First-principles data

Crystal & Theory & Remark & Al vacancy migration energy along [1-10] [eV] & Al vacancy migration energy along [11-1] [eV] & E_m(Al_i) along [1-10], self-interstitial [eV] & E_m(Al_i) along [11-1], self-interstitial [eV] \\
\hline
Al self-diffusion along the Σ3 (112)[1-10] symmetric tilt grain boundary in fcc Al & r2SCAN meta-GGA & this method missed its lab check & 0.40 & 0.48 & 0.37 & 0.39 \\